DFT results

With r2SCAN meta-GGA, we obtain for HfZrAg2 [P4mm] a V/N of 19.6 Å^3/atom.
Calculations on SnZnLiSbO6 [R3, rhombohedral] with r²SCAN+rVV10 yield a ΔH_f of -1.83 eV/atom.
With r²SCAN+U, we obtain for the (10-14) face of ilmenite TiNiO3 (on: cation) an E_ad of NH3 on a metal(loid) cation of -1.19 eV.
With r2SCAN meta-GGA, we obtain for Mg5Ge2Te2 [Cmce, orthorhombic] a V/N of 22.2 Å^3/atom.
With r2SCAN meta-GGA, we obtain for Na4B3C21 [Amm2, orthorhombic] a ΔH_f of -0.10 eV/atom.
Calculations on Mn15RuN16 [Im-3m] with r2SCAN meta-GGA yield a modulus of elasticity in shear of 122 GPa and a modulus of elasticity of 308 GPa.
Calculations on Sc2NH2F5 [C2, monoclinic] with HSE06 hybrid DFT yield a theoretical bandgap of 6.51 eV.
With r2SCAN meta-GGA, we obtain for AuAgSe [P2_1/m, monoclinic] a ΔH_f of -0.10 eV/atom.
Calculations on Ta2O5 [C2/c, monoclinic] with HSE06 hybrid DFT yield a theoretical bandgap of 4.67 eV. When Ta2O5 (phase not stated) is measured, the band gap is 4.2 eV (300 K).
With r2SCAN meta-GGA, we obtain for Rh3Si [I4/mcm] a ΔH_f of -0.52 eV/atom.
Calculations on Cu2Si4O9 [P2_1/c, monoclinic] with r²SCAN+U+rVV10 yield a ΔH_f of -2.52 eV/atom.
With r²SCAN+rVV10, we obtain for the (3 1 -2) face of CdMg4S5 [C2/m, monoclinic] a surface energy of 0.60 J/m2.
Calculations on Pa4LuGd3O16 [P-4m2, tetragonal] with r2SCAN meta-GGA yield a theoretical bandgap of 2.86 eV.
Calculations on Ba2O3 [P4/nmm, tetragonal] with r²SCAN, of the electrons alone, at long wavelengths yield an index of refraction (n) of 1.925 and a double refraction of 0.108.
With r2SCAN meta-GGA, we obtain for Ti2TaMo3Ru [Pnma] a mean E_vac for a set of vacancies of 3.06 eV.
Calculations on CdBi9Ca4SbO30 [P3, trigonal] with r²SCAN+rVV10 yield a modulus of elasticity in shear of 45 GPa and a modulus of elasticity of 118 GPa.